DFT results

crystal & symmetry & system & method & energy of formation for net charge +1 with the electron chemical potential at the VBM [eV] & energy of formation for net charge 0 with the electron chemical potential at the VBM [eV] & energy of formation for net charge -1 with the electron chemical potential at the VBM [eV] \\
\hline
Ca4 O19 P6 & P-1, #2 & substitutional Cl on the O site, 2i site, fractional coordinates 0.18, 0.97, 0.44, growth regime where this defect forms most readily & r2SCAN with HSE06 band edges & -1.83 & 3.36 & 7.40 \\